Calculated properties

Within r2SCAN, yttrium iridium fluoride (YIrF6) (R-3, no. 148) is found to have an Y 4d PDOS per atom integrated over occupied states of 0.9, an Y 4d-band center vs. VBM (occupied states) of -5.70 eV, an Ir 5d PDOS per atom integrated over occupied states of 6.9, an Ir 5d-band center vs. VBM (occupied states) of -1.71 eV, a F 2p PDOS per atom integrated over occupied states of 5.6 and a F 2p-band center vs. VBM (occupied states) of -5.14 eV.
Within r2SCAN, bismuth scandium molybdenum oxide (BiSc2MoO8) (Cmmm, no. 65) is found to have an electric field gradient Vzz at Bi of -36.7 ×10²¹ V/m², an EFG asymmetry parameter η at the Bi site of 0.52, a magnitude of CQ(Bi) of 374 MHz, a highest-frequency Bi NQR line of 61.0 MHz, an electric field gradient Vzz at Sc of -2.89 ×10²¹ V/m² and an EFG asymmetry parameter η at the Sc site of 0.16.